[r2SCAN-L] monoclinic Au₃O₄(010) (space group P2₁/c, no. 14), 13.6 Å thick film: mean density of states in a window of roughly ±0.2 eV centred on E_F = 0.616 states/eV per atom
[r2SCAN+SOC] WC-type RuB, In substituting for Ru (InRu), substituted fraction x = 1/18 (remark: doubtful): ΔE_sub = 4.0 eV
[HSE06] orthorhombic MgScTaO₅ (space group Amm2, no. 38): unit-cell parameter a = 10.24 Å, lattice constant b = 3.871 Å, lattice parameter c = 10.16 Å
[r2SCAN+SOC] B2 TiRu (space group Pm3̄m, no. 221), Rh substituting for Ti (RhTi), substituted fraction x = 1/16: mean density of states in a window of roughly ±0.4 eV centred on E_F = 0.415 states/eV per atom
[MS-PBEl] trigonal YScSe₂(112̄0) (space group P3̄m1, no. 164), 9.5 Å thick film: WF = 2.6 eV
[HSE06] Sr2ZnWO6 (space group I4/m), (100) surface, 11.1 Å film: average nearest-neighbor distance = 1.986 Å, film thickness (nucleus to nucleus) = 11.04 Å, minimum nearest-neighbour distance = 1.761 Å
[HSE06] monoclinic Cs₂AuCuSe₂(010) (space group C2/m, no. 12), 8.1 Å thick film: calculated band gap = 1.2 eV
[PBEsol] monoclinic La₂FeAlO₆ (space group C2/m, no. 12), Cd substituting for Fe (CdFe), substituted fraction x = 1/4 (remark: not the ground state): largest single-site spin moment (m_max) = 3.835 μ_B
[TM] cubic MoPd₁₂(001) (space group Im3̄, no. 204), 3.7 Å thick film: WF = 4.8 eV
[r2SCAN+D3(BJ)] triclinic In₇GaSe₄S₄ (space group P1, no. 1), neutral interstitial Se (Seᵢ), 32-atom supercell, elemental reference states (remark: doubtful: it includes the strain energy of another functional's geometry): energy of formation = 1.0 eV
[optB88-vdW] Pt2SnSb3 (space group Pm): mean density of states in a window of roughly ±0.4 eV centred on E_F = 0.274 states/eV per atom
[HSE06] monoclinic Na₂LaSbTe₄ (space group P2/m, no. 10): G_H = 16.52 GPa, E_VRH = 41.63 GPa, Voigt-Reuss-Hill Poisson ratio ν_VRH = 0.260, polycrystalline longitudinal sound velocity = 3.162 km/s, aggregate shear-wave velocity V_S = 1.800 km/s, Debye characteristic temperature from elastic data = 185.2 K
[HSE06] orthorhombic In₃GaAl₂Sb₆ (space group Pmm2, no. 25), Ge substituting for Sb (GeSb) (site 3 of 4), substituted fraction x = 1/24: calculated max. energy gap near E_F = 0.811 eV, calculated energy gap between occupied and unoccupied states = 0.000 eV
[PBEsol] tetragonal W₃Si₄(100) (space group I4/mmm, no. 139), 4.8 Å thick film: calculated band gap = 0.0 eV
[PBEsol] orthorhombic SrCa₅HfO₈ (space group Immm, no. 71): conduction-band effective mass = 0.68 m₀
[PBE0] tetragonal Cd₂HgS₂Te (space group I4̄m2, no. 119), Au substituting for Cd (AuCd), substituted fraction x = 1/10 (remark: doubtful): calculated max. energy gap near E_F = 1.094 eV, calculated energy gap between occupied and unoccupied states = 1.094 eV
[HSE06] monoclinic Zr₂Ta₃Ge₄ (space group P2₁/c, no. 14), Sc substituting for Ta (ScTa) (14-fold site), substituted fraction x = 1/12: ΔE_sub = -0.7 eV
[HSE06] Pd4Au4Bi (space group I4/mmm), (100) surface, 8.7 Å film: WF = 4.5 eV
[HSE12s] MnFe2Pt (space group I4/mmm) (remark: not the ground state): mean density of states in a window of roughly ±0.2 eV centred on E_F = 0.515 states/eV per atom, DOS spin polarization near E_F = -64.62 %, largest single-site spin moment (m_max) = 4.076 μ_B
[LDA] orthorhombic Cr₂B(010), 5.5 Å thick film: WF = 4.0 eV; vs lab value: Cr2B (Fddd): work function = 2.46 eV (extrapolated to 0 K from linear high-temperature dependence)
[PET-OMat-S+D3(BJ) (machine-learned potential)] monoclinic SrCaLa₂Ag₂Te₆ (space group Pm, no. 6): G_H = 20.52 GPa, E_VRH = 52.32 GPa, maximum zone-centre vibrational frequency of the computational cell = 186.0 1/cm, mixing energy relative to CaLaAgTe₃ and SrLaAgTe₃ in the P21/m structure = 2.786 meV atom⁻¹, Voigt-Reuss-Hill Poisson ratio ν_VRH = 0.275, polycrystalline longitudinal sound velocity = 3.276 km/s
[LDA] CaTlSbCl6 (space group P312), neutral Sb interstitial, 27-atom cell (remark: doubtful): calculated max. energy gap near E_F = 1.236 eV
[PET-OMat-S (machine-learned potential)] tetragonal ordered Mg₀.₂Zn₀.₈Se (space group I4̄, no. 82): G_H = 24.74 GPa, E_VRH = 64.32 GPa, elastic tensor component C11 = 80.73 GPa, elastic tensor component C12 = 36.61 GPa, elastic tensor component C13 = 43.14 GPa, elastic tensor component C33 = 74.51 GPa
[r2SCAN-L] tetragonal La₄CuZn (space group P4/mmm, no. 123): mean density of states in a window of roughly ±0.4 eV centred on E_F = 1.300 states/eV per atom